Calculated properties

1. two WSSe layers sliding from AbA BcB to AbA CaC stacking, the top one Se-W-S and the bottom one S-W-Se from below, ε_biaxial = +2%, registry given bottom first, anions in caps: r²SCAN+rVV10 (remark: not checked against measurements) lattice constant (fixed at the monolayer value under this strain) 3.301 angstrom, unsigned potential step across a free-standing WSSe layer on this lattice 0.696 V, change in the vacuum-to-vacuum electric potential difference, top minus bottom 85.1 mV, switchable 2D polarization (half the absolute change in out-of-plane dipole moment per unit area) 0.377 pC/m, Eb 20.67 meV Å⁻², potential energy barrier for sliding one layer over the other 13.89 meV per unit cell